Within ωB97M-V//ωB97X-D3(BJ), the gas-phase dissociative electron attachment e⁻ + ZrMeF → ZrMe + F⁻ (remark: not checked against measurements; a ground state's spin is unsure) is found to have a thermochemical onset at 0 K of 3.31 eV.

Within PBE0-D3(BJ)//ωB97X-D3(BJ), the gas-phase dissociative electron attachment e⁻ + NEtMe2 → NEtMe⁻ + CH3 (parent molecule: ethyldimethylamine) (remark: not checked against measurements) is found to have a thermochemical onset at 0 K of 2.62 eV.

the gas-phase dissociative ionization e⁻ + Te(OEt)2 → Te(OEt) + OEt⁺ (rearranged) + 2 e⁻ was studied in r2SCAN-D4//ωB97X-D3(BJ) (remark: not checked against measurements), where its thermochemical onset at 0 K equals 8.60 eV.

the gas-phase dissociative electron attachment e⁻ + SnMe3(tBu) → SnMe3⁻ + tBu was studied in B2GP-PLYP-D3(BJ)//ωB97X-D3(BJ) (remark: not checked against measurements), where its thermochemical onset at 0 K equals 1.05 eV.

Within r2SCAN-D4//ωB97X-D3(BJ), the gas-phase ion-pair formation e⁻ + LaMe3 → LaMe2⁺ + CH3⁻ + e⁻ (remark: not checked against measurements) is found to have a thermochemical onset at 0 K of 7.83 eV.

Within r2SCAN-D4//ωB97X-D3(BJ), the gas-phase dissociative electron attachment e⁻ + Hf(MeCp)2Me → Hf(MeCp)2⁻ + CH3 (remark: not checked against measurements) is found to have a thermochemical onset at 0 K of 2.69 eV.

the gas-phase dissociative ionization e⁻ + (CF3CO)2O → CF3C(O)OCO⁺ (as loosely held pieces) + CF3 + 2 e⁻ (parent molecule: trifluoroacetic anhydride) was studied in B2GP-PLYP-D3(BJ)//ωB97X-D3(BJ) (remark: this method's mean absolute error is over its lab check's limit), where its thermochemical onset at 0 K equals 10.89 eV.

the gas-phase dissociative electron attachment e⁻ + BMe2(SMe) → BMe(SMe)⁻ + CH3 was studied in ωB97M-V//ωB97X-D3(BJ) (remark: not checked against measurements), where its thermochemical onset at 0 K equals 3.88 eV.

Within ωB97M-V//ωB97X-D3(BJ), the gas-phase reaction e + CO2 → CO + O⁺ + 2e (remark: not checked against measurements; unsure, as CCSD(T) disagrees) is found to have a thermochemical onset at 0 K of 19.23 eV.

the gas-phase reaction e + TaF3Cl → TaF2Cl + F⁺ + 2e was studied in CCSD(T)//ωB97X-D3(BJ) (remark: not checked against measurements), where its thermochemical onset at 0 K equals 23.00 eV.

the dipolar dissociation (DD) of an isolated HOCH2CH2OH molecule by electron impact to give OH⁻ and isomerized CH2CH2OH⁺ (parent molecule: ethylene glycol) was studied in B2GP-PLYP-D3(BJ)//ωB97X-D3(BJ) (remark: not checked against measurements), where its thermochemical onset at 0 K equals 8.58 eV.

Within PBE0-D3(BJ)//ωB97X-D3(BJ), dissociative attachment of a free electron to an isolated HCl molecule producing Cl and H⁻ (remark: not checked against measurements) is found to have a thermochemical onset at 0 K of 3.72 eV.

Within PBE0-D3(BJ)//ωB97X-D3(BJ), the gas-phase ion-pair formation e⁻ + Fe(C4H6)(CO)2 → Fe(CO)2⁻ + 1,3-C4H6⁺ + e⁻ (ligand: butadiene) (remark: not checked against measurements; a ground state's spin is unsure) is found to have a thermochemical onset at 0 K of 9.70 eV.

Within r2SCAN-D4//ωB97X-D3(BJ), the gas-phase dissociative electron attachment e⁻ + RhCp → Rh⁻ + Cp (remark: not checked against measurements; an atom's spin-orbit lowering may be too small) is found to have a thermochemical onset at 0 K of 2.11 eV.

Within ωB97M-V//ωB97X-D3(BJ), the SiFI2⁺ + Cl + 2e⁻ channel in electron ionization of gaseous SiFClI2 (remark: not checked against measurements) is found to have a thermochemical onset at 0 K of 12.12 eV.

Within PBE0-D3(BJ)//ωB97X-D3(BJ), the gas-phase ion-pair formation e⁻ + GaBr3(thf) → GaBr3⁻ + THF⁺ + e⁻ (thf: tetrahydrofuran) (remark: not checked against measurements) is found to have a thermochemical onset at 0 K of 8.09 eV.

the gas-phase reaction e + YFCl2 → YFCl + Cl⁺ + 2e was studied in PBE0-D3(BJ)//ωB97X-D3(BJ) (remark: not checked against measurements), where its thermochemical onset at 0 K equals 18.19 eV.

the gas-phase dissociative electron attachment e⁻ + W(PF3)2 → W(PF3)⁻ + PF3 was studied in B2GP-PLYP-D3(BJ)//ωB97X-D3(BJ) (remark: not checked against measurements; a ground state's spin is unsure; spin-contaminated), where its thermochemical onset at 0 K equals 0.32 eV.

dissociative electron capture by gaseous Bi(OH)3 to form the Bi(OH)2⁻ anion and neutral OH was studied in CCSD(T)//ωB97X-D3(BJ) (remark: not checked against measurements), where its thermochemical onset at 0 K equals 2.05 eV.

the gas-phase dissociative ionization e⁻ + Zr(SiH3)(OMe)3 → Zr(SiH3)(OMe)2 + OCH3⁺ (rearranged) + 2 e⁻ was studied in B2GP-PLYP-D3(BJ)//ωB97X-D3(BJ) (remark: not checked against measurements), where its thermochemical onset at 0 K equals 12.42 eV.

the gas-phase dissociative ionization e⁻ + HfCl3(Me-amd) → HfCl3 + Me-amd⁺ (rearranged) + 2 e⁻ (Me-amd: N,N'-dimethylacetamidinato) was studied in ωB97M-V//ωB97X-D3(BJ) (remark: not checked against measurements), where its thermochemical onset at 0 K equals 13.38 eV.

Within r2SCAN-D4//ωB97X-D3(BJ), the gas-phase ion-pair formation e⁻ + dmp → (CH3)2NCH2CHCH2⁺ + H⁻ + e⁻ (parent molecule: 3-dimethylaminopropyl radical) (remark: not checked against measurements) is found to have a thermochemical onset at 0 K of 8.30 eV.

Within PBE0-D3(BJ)//ωB97X-D3(BJ), the gas-phase dissociative electron attachment e⁻ + TeH(tBu) → Te(tBu)⁻ + H (remark: not checked against measurements) is found to have a thermochemical onset at 0 K of 0.93 eV.

the Ga(OH)⁺ + O + 2e⁻ channel in electron ionization of gaseous GaO(OH) was studied in ωB97M-V//ωB97X-D3(BJ) (remark: not checked against measurements), where its thermochemical onset at 0 K equals 12.66 eV.